Formula  Symmetry  System  Theory  Lowest zone-center optical phonon frequency (negative if imaginary) [1/cm]
InB3As2Sb2  P-4m2  -  r2SCAN  58.82
Mg3Y2Lu  P4/mmm  -  HSE06  75.32
Zr2N2Se  P63/mmc  +1% biaxial strain in the (0001) plane  r2SCAN  71.16
Ba10CaLa  I4/mmm  ε_biax = -1% in the (100) plane  PBEsol  26.15
Cd4SSeTe2  P-42m  +6.75% [001]/[100] shear strain  PBEsol  37.65
Pt2CuAl  Pmmm  -  MACE-MPA-0 (machine-learned potential)  84.04
Zn2ScPd2  C2/m  -  MACE-MPA-0 (machine-learned potential)  73.54
YZn3Ni2  Cmmm  -  HSE06  -48.35
L12 NbRh3  -  ε_biax = -2% in the (111) plane  HSE06  144.5
Hf3PtSe8  P-3m1  ε_biax = +1.6% in the (0001) plane, all other strains zero  rVV10  14.36
Zr3S2Se2Te2  P3m1  -  rVV10  19.30
Ti3Te  Pm-3n  -  PBEsol  102.9